Si-terminated bare CoSi₂(111) surface (outermost trilayer Si-Co-Si), surface Si atom (bonded to 3 Co and 2 Si, and to N of the adsorbate; 0.1 Å above the adsorbate-free surface's top heavy atom) beside intact adsorbed Al(NMe2)3, adsorbed at an areal density of 0.91/nm²
functional: r2SCAN on r2SCAN+rVV10 geometries
Bader charge of Si (ground state): 0.96 e
Bader charge of Si (with the core hole, counting its charge): 0.09 e

hydrogen-terminated 4H-SiC(0001) with a single Si–H bond on every outermost Si atom, surface Si atom (bonded to 3 C, and to F of the adsorbate; level with the adsorbate-free surface's top heavy atom; one of 2 alike) beside reacted ClF3 (split into ClF (with no bond to the surface) and 2 × F (on Si)), adsorbed at an areal density of 1.02/nm²
functional: r2SCAN on r2SCAN+rVV10 geometries
remark: other products may be lower
Bader charge of Si (ground state): 2.91 e
Bader charge of Si (with the core hole, counting its charge): 2.14 e

clean β-Si₃N₄(0001) slab, surface Si atom (bonded to 3 N, and to Mo of the adsorbate; 0.1 Å below the adsorbate-free surface's top heavy atom) beside intact adsorbed Mo(CO)6, adsorbed at an areal density of 0.67/nm²
functional: r2SCAN on r2SCAN+rVV10 geometries
remark: the surface is metastable, as it has a lower form; at best metastable, as a reacted form is lower
Bader charge of Si (ground state): 2.31 e
Bader charge of Si (with the core hole, counting its charge): 2.03 e

Si0.5Ge0.5(100)-(2×1), with one Cl on each dimer atom, surface Si atom (bonded to 3 Ge, and to O of the adsorbate; 3.2 Å below the adsorbate-free surface's top heavy atom) beside reacted O2 (split into 2 × O (on Si)), coverage 0.82 per nm²
functional: r2SCAN on r2SCAN+rVV10 geometries
remark: one random arrangement of the alloy; other products may be lower
Bader charge of Si (ground state): 1.17 e
Bader charge of Si (with the core hole, counting its charge): 0.42 e

Si(100)-(2×1) with every dimer capped by one NH₂ and one H, the NH₂ groups aligned on one side of the row, surface Si atom (bonded to 2 Si, and to F and N of the adsorbate; 3.0 Å below the adsorbate-free surface's top heavy atom) beside reacted NF3 (split into N (on Si) and 3 × F (on Si)), adsorbed at an areal density of 0.85/nm²
functional: r2SCAN on r2SCAN+rVV10 geometries
remark: other products may be lower
Bader charge of Si (ground state): 1.53 e
Bader charge of Si (with the core hole, counting its charge): 0.78 e